Calculated properties

Within HISS, the (101) surface of Nb4MoGe3 (I4/mcm) (4.5 Å slab) is found to have a calculated E_g of 0.00 eV.
CoPt4Cu5 (P-1) was studied in vdW-DF-C09, where its net magnetic moment μ equals 0.26 Bohr magnetons per atom.
Within PBEsol, SrPd2Al (P63/mmc) is found to have an atomic volume of 21.4 A^3/atom.
ZrCuAl (P-62m) was studied in HSE06, where its density of electronic states g(E) within roughly 0.2 eV on either side of the Fermi level equals 0.271 states/eV per atom.